tetragonal Cu2 Sn2 Y1 (P4/nmm), r2SCAN structure; HSE06 + Boltzmann transport with a constant mean free path (remark: the same calculation in r2SCAN missed its lab check); 1/(e·abs(mean RH)) at 295 K 2.91 ×10²² cm⁻³; ratio of Hall mobility to mean free path (in nm) at 295 K 1.31 cm2/V·s